{"compound": "Cs2VF4", "space_group": "I4/mmm", "system": "(100) surface, 10.6 Å film", "method": "PBEsol", "remark": "not the ground state", "work function φ [eV]": 1.3}
{"compound": "Mg4Ag2Au4InHg", "space_group": "P2/m", "method": "HSE06", "near-Fermi-level density of states (DOS, window half-width ≈ 0.4 eV) [states/eV per atom]": 0.222, "ΔE_mix vs. P2/m Mg4Ag6InHg and P2/m Mg4Au6InHg [meV/atom]": -34.78}